First-principles data

r2SCAN+rVV10 gives a free-standing (111) film of 5 cation layers cut from rhombohedral (R3) HfO2 (indexed on a 5.1 × 5.1 × 5.1 Å cell, with 2 × (O replaced by NH) on each face per 44 Å² cell, faces named by its polarization as cut) (remark: not checked against measurements; the film left that phase as it relaxed, and what it became depends on the search) a mean distance from NH to its 3 neighboring cations at the surface with negative polarization charge of 2.31 Å, a Bader charge averaged over NH species bonded to 3 cations at the surface with negative bound charge of -1.24 e, an average bond length of 3-fold coordinated O at the negative polar surface of 2.18 Å, an avg. O Bader charge (bound to 3 cations, negative polar face) of -1.35 e, an average bond length of 4-fold coordinated O at the negative polar surface of 2.19 Å and an avg. O Bader charge (bound to 4 cations, negative polar face) of -1.34 e.
r2SCAN molecular dynamics gives the recoil ejection of SiF2 from the surface of α-quartz SiO2(0001) with 9.7 F per nm² (SiF2 launched outward along the surface normal with 17.83 eV, all its atoms at one velocity, 2 Si-O surface bonds, Si 1.29 Å below the highest atom, 1.44 nm² cell at 0 K, single run, the outgoing fragment being the kicked atoms with any ligands still hanging on, minus any that broke away) (remark: may be off, as the trajectory didn't conserve energy well) a m_sph of the departing fragment at t = 7.5 fs of 0.00 μB, a m_sph of the departing fragment at t = 16.46 fs of 0.00 μB, a m_sph of the departing fragment at t = 26.15 fs of 0.00 μB, a m_sph of the departing fragment at t = 42.21 fs of 0.00 μB, a m_sph of the departing fragment at t = 79.44 fs of 0.00 μB and a m_sph of the departing fragment at t = 157.06 fs of 0.00 μB.
r2SCAN molecular dynamics gives one impact of a neutral 5 eV F atom on bare (100) face of Si with tilted dimers in p(2×2) periodicity (impact along the surface normal, target point offset 0.1 Å from the highest Si, initial lateral distances 0.10 Å to top Si and 1.82 Å to subsurface Si (1.4 Å deep), substrate temperature 0 K, depths referenced to the highest host atom, positive inward) (remark: the total energy wasn't well conserved; one trajectory, not a mean) an E_kin,proj(t = 1.2 fs) of 5.95 eV, an E_kin,proj(t = 9.1 fs) of 6.68 eV, an E_kin,proj(t = 16.4 fs) of 8.64 eV, an E_kin,proj(t = 22.9 fs) of 8.21 eV, an E_kin,proj(t = 26.1 fs) of 1.07 eV and an E_kin,proj(t = 51.6 fs) of 0.07 eV.
PBEsol on HSE06 geometries predicts that an yttrium atom occupying an aluminum lattice site complexed with a magnesium atom occupying an aluminum lattice site in alpha-aluminum(III) oxide (R-3c, No. 167) (charge 0, spin 1/2, about C1 symmetry, nucleus: Mg with 6 O at 1.90 to 2.30 Å, part of the defect, 2.3 Å from the atom with the most spin) has a C_Q(²⁵Mg) of 8.00 MHz and a Voronoi atomic spin population ρ of 0.000 electrons.